DFT results

## rhombohedral Cd3Zn2Se2Te3 (R3m)
HSE06 results
remark: without LO-TO splitting
highest phonon wavenumber at q = 0 (without LO–TO splitting): 217 cm-1

## tetragonal BaAgGa3 intermetallic (I4mm)
optB88-vdW results
remark: without LO-TO splitting
highest phonon wavenumber at q = 0 (without LO–TO splitting): 173 cm-1

## cubic CaCu4Cd intermetallic (F-43m), constrained to the CaCu4In lattice
PBEsol results
remark: without LO-TO splitting
highest phonon wavenumber at q = 0 (without LO–TO splitting): 256 cm-1

## rhombohedral In4BAs5 (R3m)
PET-OMat-S (machine-learned potential) results
remark: without LO-TO splitting
highest phonon wavenumber at q = 0 (without LO–TO splitting): 580 cm-1

## tetragonal Pb4SSe2Te (P4/mmm), -1% (001) biaxial strain
PBEsol results
remark: without LO-TO splitting
highest phonon wavenumber at q = 0 (without LO–TO splitting): 179 cm-1

## trigonal Ag3AuSn2 intermetallic (P-3m1)
PET-OMat-S (machine-learned potential) results
remark: without LO-TO splitting
highest phonon wavenumber at q = 0 (without LO–TO splitting): 119 cm-1

## tetragonal selenium(IV) oxide (SeO2) (P4_2/mbc), -3% (001) biaxial strain
rVV10 results
remark: without LO-TO splitting
highest phonon wavenumber at q = 0 (without LO–TO splitting): 870 cm-1

## tetragonal TiSi3C4 (P-4m2)
SevenNet-0 (machine-learned potential) results
remark: without LO-TO splitting
highest phonon wavenumber at q = 0 (without LO–TO splitting): 814 cm-1

## tetragonal PbVO2H (P4/mmm)
SevenNet-l3i5 (machine-learned potential) results
remark: not the ground state; doubtful: it relaxed to a cell whose proportions differ from the given one's by over 8%; without LO-TO splitting
highest phonon wavenumber at q = 0 (without LO–TO splitting): 894 cm-1

## Ba4H4IBr3 (I4mm)
PET-MAD-S 1.6 (machine-learned potential) results
remark: without LO-TO splitting
highest phonon wavenumber at q = 0 (without LO–TO splitting): 902 cm-1

## Ga3AlAs2Sb2 (Pmm2), +1.6% biaxial strain in the (100) plane, other dimensions held
r2SCAN results
remark: without LO-TO splitting
highest phonon wavenumber at q = 0 (without LO–TO splitting): 345 cm-1

## tetragonal MgScIrPt intermetallic (P4mm)
PET-MAD-S 1.6 (machine-learned potential) results
remark: without LO-TO splitting
highest phonon wavenumber at q = 0 (without LO–TO splitting): 367 cm-1

## cubic WAl intermetallic (Fd-3m)
r2SCAN results
remark: without LO-TO splitting
highest phonon wavenumber at q = 0 (without LO–TO splitting): 359 cm-1

## rhombohedral LiLuS2 (lithium lutetium sulfide) (R-3m)
vdW-DF2 results
remark: without LO-TO splitting
highest phonon wavenumber at q = 0 (without LO–TO splitting): 287 cm-1

## orthorhombic BaCu2HfS4 (barium copper hafnium sulfide) (I222), uniaxial [100] strain of +2.4%, laterally clamped
PBEsol results
remark: without LO-TO splitting
highest phonon wavenumber at q = 0 (without LO–TO splitting): 357 cm-1

## Mn3FeAl4 (P4/mmm), -1.5% biaxial strain in the (110) plane
SevenNet-0 (machine-learned potential) results
remark: without LO-TO splitting
highest phonon wavenumber at q = 0 (without LO–TO splitting): 344 cm-1